Computed values

According to r²SCAN+rVV10, a surface Ni atom (bonded to H and 4 Si, and to Si of the adsorbate; 0.2 Å above the adsorbate-free surface's top heavy atom) beside intact adsorbed SiH3(NMe2) on bare Pnma-NiSi(010) (shortest cell edge along b) (surface coverage 0.89 nm⁻²) (remark: the thin slab distorts; the surface is metastable, as it has a lower form) has a bond length Ni-H of 1.59 Å, a shortest bond length Ni-Si of 2.25 Å, a longest bond length Ni-Si of 2.39 Å and a bond length Ni-Si (to the adsorbate) of 2.21 Å.